MgSc2Al in No. 225, (110) surface, 7.3 Å film | GGA-PBEsol | mean nearest-neighbour (NN) spacing: 2.926 Å | slab thickness d between the centres of the outermost atoms: 5.447 Å | shortest interatomic contact: 2.901 Å
trigonal tellurium in No. 152, (0001) surface, 15.9 Å film | GGA-PBEsol (remark: doubtful) | mean nearest-neighbour (NN) spacing: 2.839 Å | shortest interatomic contact: 2.762 Å
Ta2VC3 in Immm, (010) surface, 4.4 Å film | GGA-PBEsol | mean nearest-neighbour (NN) spacing: 2.091 Å | slab thickness d between the centres of the outermost atoms: 2.381 Å | shortest interatomic contact: 2.063 Å
Ga2CO in P3m1, (11-20) surface, 8.3 Å film | GGA-PBE | mean nearest-neighbour (NN) spacing: 1.945 Å | slab thickness d between the centres of the outermost atoms: 7.016 Å | shortest interatomic contact: 1.904 Å
CaSnO3 (calcium tin oxide) in No. 148, (0001) surface, 15.2 Å film | GGA-PBEsol | mean nearest-neighbour (NN) spacing: 2.103 Å | slab thickness d between the centres of the outermost atoms: 13.70 Å | shortest interatomic contact: 2.048 Å
Pt (platinum) in No. 225, (001) surface, 13.7 Å film | GGA-PBEsol | mean nearest-neighbour (NN) spacing: 2.747 Å | slab thickness d between the centres of the outermost atoms: 11.63 Å | shortest interatomic contact: 2.731 Å
Hg2ZnTe3 in Imm2, (010) surface, 20.6 Å film | r²SCAN | mean nearest-neighbour (NN) spacing: 2.707 Å | slab thickness d between the centres of the outermost atoms: 18.34 Å | shortest interatomic contact: 2.624 Å
NiAgIn3 in No. 156, (11-20) surface, 7.0 Å film | GGA-PBE | mean nearest-neighbour (NN) spacing: 2.719 Å | slab thickness d between the centres of the outermost atoms: 5.351 Å | shortest interatomic contact: 2.619 Å
As2Sb2Se3Te3 in Cm, sheet, 1 layer | PBE+D3(BJ) | mean nearest-neighbour (NN) spacing: 2.627 Å | z_max − z_min of the atomic positions: 3.654 Å | cell length a: 3.980 Å | b lattice parameter: 22.83 Å
ScBSe3 in No. 119, (100) surface, 7.2 Å film | GGA-PBEsol | mean nearest-neighbour (NN) spacing: 2.204 Å | slab thickness d between the centres of the outermost atoms: 8.865 Å | shortest interatomic contact: 2.032 Å
NaScSTe in No. 160, (11-20) surface, 6.0 Å film | GGA-PBE | mean nearest-neighbour (NN) spacing: 2.643 Å | slab thickness d between the centres of the outermost atoms: 4.742 Å | shortest interatomic contact: 2.428 Å
InGa2Al2Sb5 in R3m, (11-20) surface, 8.9 Å film | GGA-PBE | mean nearest-neighbour (NN) spacing: 2.699 Å | slab thickness d between the centres of the outermost atoms: 7.803 Å | shortest interatomic contact: 2.665 Å